| Crystal | Space group | Case | Method | Volume per atom [A^3/atom] |
|---|---|---|---|---|
| Nd2TiO2N2 | P42/ncm | no spin | DFT-r2SCAN | 13.7 |